Within HSE06, a (101̄0)-oriented film of CdSe (film thickness ~15 Å) is found to have a calculated direct band gap of 1.963 eV.

W replacing Os (WOs) in AgOsS₃ (space group No. 161) (site fraction 1/6) was studied in PBE, where its substitution energy E_sub equals -1.20 eV.

Within PBEsol, the (100) surface of GeSiO4 (space group P-421m) (4.4 Å film) (remark: doubtful: it includes the strain energy of another functional's geometry) is found to have a surface energy of 0.64 J/m².

Within LDA, CNbTa (112̄0) (space group No. 156) (film thickness 7.8 Å) (remark: doubtful: it includes the strain energy of another functional's geometry) is found to have a surface energy of 3.80 J/m².

Within rSCAN, BaPbSSe (112̄0) (space group No. 160) (film thickness 9.0 Å) is found to have an ionization potential of 4.33 eV.

A sheet of SnSSe (space group P2/m) (2 layers) was studied in PBE+D3(BJ), where its mean nearest-neighbor separation equals 2.636 angstrom, its thickness between the outermost atoms equals 9.210 angstrom and its mean interlayer distance equals 5.957 angstrom.

Ag substituting for Cu in theta-Al2Cu (space group I4/mcm) (1 in 8) was studied in PBEsol, where its electronic density of states near the Fermi level (within about 0.4 eV) equals 0.348 states/eV per atom.

A neutral missing O atom (VO) (site 1 of 4) in ordered Cd₀.₂₅Zn₀.₇₅O (space group No. 156) (32 atoms per supercell, pure elements as reference) was studied in LDA (remark: doubtful: it includes the strain energy of another functional's geometry), where its energy of formation equals 4.62 eV.